{"formula": "rhombohedral Ti₃N", "sg": "R3̄c", "xc": "DFT (PBEsol)", "density of states N(E) averaged over approximately EF ± 0.2 eV [states/eV per atom]": 0.788, "G_VRH [GPa]": 85.56, "E_Hill [GPa]": 219.3, "elastic constant C11 [GPa]": 281.4, "elastic constant C12 [GPa]": 104.4, "elastic constant C13 [GPa]": 110.7}
{"formula": "cubic ZnGe₂", "sg": "Fm3̄m", "xc": "r2SCAN meta-GGA", "remark": "doubtful: the k-mesh, or the interpolation on it, may be too coarse", "density of states N(E) averaged over approximately EF ± 0.2 eV [states/eV per atom]": 0.148, "avg. Fermi velocity vF [10⁵ m/s]": 7.976}
{"formula": "HfNi", "sg": "P4/nmm", "xc": "WC", "density of states N(E) averaged over approximately EF ± 0.2 eV [states/eV per atom]": 1.169, "avg. Fermi velocity vF [10⁵ m/s]": 2.012}
{"formula": "trigonal TaMo₂S₅Se", "sg": "P3m1", "xc": "vdW-DF2", "density of states N(E) averaged over approximately EF ± 0.2 eV [states/eV per atom]": 0.326}
{"formula": "orthorhombic nickel germanide", "xc": "r2SCAN meta-GGA", "density of states N(E) averaged over approximately EF ± 0.2 eV [states/eV per atom]": 0.305}
{"formula": "Pt7Cu", "sg": "Fm-3m", "xc": "AM05", "remark": "doubtful", "density of states N(E) averaged over approximately EF ± 0.2 eV [states/eV per atom]": 1.246}
{"formula": "tetragonal EuTi₂Ir₂", "sg": "I4/mmm", "case": "lattice fixed to that of CaTi₂Ir₂", "xc": "r2SCAN+SOC", "density of states N(E) averaged over approximately EF ± 0.2 eV [states/eV per atom]": 1.131, "maximum local spin moment [μ_B]": 6.420, "largest magnitude of the atomic orbital moment μL [μ_B]": 0.445}
{"formula": "tetragonal MgVGe", "sg": "P4/nmm", "case": "at p = 4 GPa", "xc": "SCAN", "density of states N(E) averaged over approximately EF ± 0.2 eV [states/eV per atom]": 0.514}